r²SCAN run on FeB-type hafnium monosilicide finished: shear modulus μ = 104 GPa, Young's modulus E = 255 GPa, Poisson's ratio ν = 0.23, ρ = 10.1 g/cm³, incompressibility K = 159 GPa, elastic anisotropy (universal index) = 0.37 [lab value: density 10.27 g/cm³ (FeB type)]
r²SCAN run on Ag2Cu3 in P4/nmm finished: shear modulus μ = 33.0 GPa, Young's modulus E = 91.2 GPa, Poisson's ratio ν = 0.38, ρ = 9.78 g/cm³, incompressibility K = 128 GPa, elastic anisotropy (universal index) = 4.6
r²SCAN run on AlScY2O in P4/mmm finished: shear modulus μ = 59.5 GPa, Young's modulus E = 147 GPa, Poisson's ratio ν = 0.24, ρ = 4.49 g/cm³, incompressibility K = 93.3 GPa, elastic anisotropy (universal index) = 0.17
r²SCAN run on CoIr2Al4 in R-3m finished: shear modulus μ = 79.4 GPa, Young's modulus E = 206 GPa, Poisson's ratio ν = 0.30, ρ = 9.10 g/cm³, incompressibility K = 171 GPa, elastic anisotropy (universal index) = 0.09
r²SCAN run on palladium monosilicide in P4/nmm finished: shear modulus μ = 60.4 GPa, Young's modulus E = 162 GPa, Poisson's ratio ν = 0.34, ρ = 7.86 g/cm³, incompressibility K = 161 GPa, elastic anisotropy (universal index) = 3.9 [lab value: PdSi (MnP type, Pnma): density 7.76 g/cm³]
r²SCAN run on Eu4LiB3N6 in Im-3m finished: shear modulus μ = 42.2 GPa, Young's modulus E = 108 GPa, Poisson's ratio ν = 0.28, ρ = 6.18 g/cm³, incompressibility K = 82.4 GPa, elastic anisotropy (universal index) = 0.01 [lab value: density 5.93 g/cm³ (cubic, X-ray density)]
r²SCAN run on Ru2Mg3La3 in C2/m finished: shear modulus μ = 20.7 GPa, Young's modulus E = 53.8 GPa, Poisson's ratio ν = 0.30, ρ = 5.56 g/cm³, incompressibility K = 44.1 GPa, elastic anisotropy (universal index) = 0.64
r2SCAN+rVV10 run on CaSn2Te4 in Cmcm finished: shear modulus μ = 20.4 GPa, Young's modulus E = 52.0 GPa, Poisson's ratio ν = 0.28, ρ = 5.82 g/cm³, incompressibility K = 36.9 GPa, elastic anisotropy (universal index) = 0.81
r²SCAN run on Cd4OS3 in Pmn2_1 finished: shear modulus μ = 16.7 GPa, Young's modulus E = 46.3 GPa, Poisson's ratio ν = 0.39, ρ = 5.13 g/cm³, incompressibility K = 69.5 GPa, elastic anisotropy (universal index) = 0.12
r2SCAN+rVV10 run on SnCa3Te4 in Cmmm finished: shear modulus μ = 26.2 GPa, Young's modulus E = 65.3 GPa, Poisson's ratio ν = 0.24, ρ = 4.83 g/cm³, incompressibility K = 42.7 GPa, elastic anisotropy (universal index) = 1.1
r2SCAN+rVV10 run on C22H18Cu4I4N4S2 in P-1 finished: shear modulus μ = 6.8 GPa, Young's modulus E = 17.3 GPa, Poisson's ratio ν = 0.28, ρ = 2.79 g/cm³, incompressibility K = 11.2 GPa, elastic anisotropy (universal index) = 4.2
r²SCAN run on AgMg4Y3 in P4/mmm finished: shear modulus μ = 23.2 GPa, Young's modulus E = 59.8 GPa, Poisson's ratio ν = 0.29, ρ = 3.88 g/cm³, incompressibility K = 47.0 GPa, elastic anisotropy (universal index) = 2.0
r²SCAN run on Pt4Nd3 in R-3 finished: shear modulus μ = 29.1 GPa, Young's modulus E = 80.1 GPa, Poisson's ratio ν = 0.38, ρ = 12.9 g/cm³, incompressibility K = 109 GPa, elastic anisotropy (universal index) = 0.22
r²SCAN run on IrRb2Cs2O4 in C2/m finished: shear modulus μ = 14.5 GPa, Young's modulus E = 37.1 GPa, Poisson's ratio ν = 0.28, ρ = 5.58 g/cm³, incompressibility K = 24.8 GPa, elastic anisotropy (universal index) = 1.2
r²SCAN run on Zn4Pd3Co in P4/mmm finished: shear modulus μ = 51.4 GPa, Young's modulus E = 139 GPa, Poisson's ratio ν = 0.35, ρ = 9.82 g/cm³, incompressibility K = 155 GPa, elastic anisotropy (universal index) = 3.8
r²SCAN run on Sr2Cu3Ga2 in C2/m finished: shear modulus μ = 18.5 GPa, Young's modulus E = 50.1 GPa, Poisson's ratio ν = 0.35, ρ = 5.71 g/cm³, incompressibility K = 55.3 GPa, elastic anisotropy (universal index) = 5.1